ordered Mg0.4Cd0.6Se0.4Te0.6 (space group Imm2, no. 44), neutral cadmium monovacancy (VCd) (site 1 of 3), 30-atom cell, from the pure elements by AM05 (remark: doubtful: it includes the strain energy of another functional's geometry) -> formation enthalpy 3.04 eV
SiTe (space group Cmc21, no. 36), nanosheet, 2 layers by HISS+SOC -> theoretical direct gap Eg,dir 1.376 eV